First-principles data

Ca2Sb in I4/mmm by PBE → theoretical density 3.497 g/cm^3, mean nearest-neighbour distance 3.214 angstrom, cell length a 4.784 angstrom, lattice constant c 16.76 angstrom, average nearest-neighbor distance at the 9-coordinate Sb site 3.351 angstrom [measured: a = 4.69, c = 16.39 Å (tetragonal); Ca2Sb (I4mm): density = 3.65 g/cm³ (single crystal)]
CdAl2O4 in Pnma by PBE → theoretical density 5.021 g/cm^3, mean nearest-neighbour distance 1.847 angstrom, cell length a 9.196 angstrom, lattice constant b 6.391 angstrom, lattice constant c 5.185 angstrom, average nearest-neighbor distance at the 4-coordinate Cd site 2.229 angstrom